Calculated properties

ωB97M-V//ωB97X-D3(BJ) gives the gas-phase dissociation SiH2(PMe3)⁻ (in loosely held pieces) → SiH2⁻ + PMe3 (remark: not checked against measurements; the ion is at best metastable; a dipole-bound anion wouldn't show in this basis) a 0 K dissociation energy of 0.22 eV. r2SCAN+rVV10 gives the reaction B-O + HF → B-F + H-O of one molecule with one B-O bond in Si28B6P4O75 model of BPSG with three B and two P for every 14 Si (mean over 3 typical bonds) (remark: this method missed its lab check on reaction energies; the glass is a bond-switching model; at some sites the attacked bond doesn't fully break) a product-state energy with the free molecule plus empty glass as the zero of energy (negative = more stable) of -0.36 eV.